DFT results

the reaction ZrCl3* → ZrCl2* + Cl* on Al-terminated D023-ZrAl3(110) was studied in harmonic transition-state theory on RPBE//rev-vdW-DF2, where its log10 of the forward rate constant in s⁻¹ (200 °C) equals 8.7, its log10 of the forward rate constant in s⁻¹ (300 °C) equals 9.4, its log10 of the forward rate constant in s⁻¹ (400 °C) equals 9.8 and its log10 of the backward rate constant in s⁻¹ (300 °C, per site at unit coverages) equals 5.9.
Within r²SCAN, cation-codoped polar orthorhombic HfO2 containing La (6.25% of cation sites) and Ta (6.25% of cation sites) (+2% biaxially strained (001) film, disorder represented by a single Hf28La2Ta2O64 SQS, concerted polarization flip via Pbcm as the oxygens pass between cations from one side of their plane to the other) (remark: the same calculation in r2SCAN+rVV10 missed its lab check; real films switch at far lower fields) is found to have an intrinsic coercive field from the path's steepest slope (forward) of 17.8 MV/cm and an intrinsic coercive field from the path's steepest slope (backward) of 17.6 MV/cm.